Au1 Ir1 Nb3 V3 [R3]
functional: LDA
remark: doubtful: it includes the strain energy of another functional's geometry
mixing enthalpy with respect to Pm-3 V6IrAu and Pm-3 Nb6IrAu: 42.45 meV per atom